AlGeTe3 [R-3] was studied in r²SCAN, where its electronic permittivity equals 10.56. Within r2SCANh, NaCaSiO4H [P2_1] is found to have an electronic permittivity of 2.57, a lowest optical vibration at Γ of 96 cm⁻¹ and a highest vibration at Γ, with the longitudinal shift of 2725 cm⁻¹.